Computed values

r2SCAN+rVV10 run on BaAl2Te4 (100) [P4/nbm] grown on Bi2O2Se (112) [I4/mmm] finished: work of separation = 0.25 J/m², shortest distance across = 3.14 Å, interface dipole = 0.28 eV
r2SCAN+rVV10 run on Li2S (111) [Fm-3m] grown on Na2Se (111) [Fm-3m] finished: work of separation = 0.35 J/m², shortest distance across = 2.45 Å, interface dipole = 0.35 eV
r2SCAN+rVV10 run on ZnTiO3 (0001) [R-3] grown on ThS2 (001) [Pnma] finished: work of separation = 1.39 J/m², shortest distance across = 2.31 Å, interface dipole = -1.16 eV
r2SCAN+rVV10 run on NbAs2 (001) [C2/m] grown on Y3TaO7 (110) [C222_1] (remark: this method failed a lab check: work of separation) finished: work of separation = 1.80 J/m²
r2SCAN+rVV10 run on SrV2O6 (001) [Pnma] grown on InSe (0001) [P6_3/mmc] finished: work of separation = 0.26 J/m², shortest distance across = 3.07 Å, interface dipole = -0.03 eV
r2SCAN+rVV10 run on Ir (111)/polar orthorhombic hafnia-structured ZrO2 (110) interface (remark: this method failed a lab check: a work of adhesion's change between two substrates) finished: work of separation = 1.87 J/m², work of adhesion (at most twice the metal's surface energy) = 1.87 J/m², contact angle = 111 degrees
r2SCAN+rVV10 run on Ir (111)/GaPO4 (01−12) interface (remark: this method failed a lab check: a work of adhesion's change between two substrates) finished: work of separation = 1.08 J/m², work of adhesion (at most twice the metal's surface energy) = 1.08 J/m², contact angle = 129 degrees
r2SCAN+rVV10 run on V (110) [Im-3m] grown on Dy2O3 (110) [Ia-3] (remark: this method failed a lab check: work of separation) finished: work of separation = 1.78 J/m²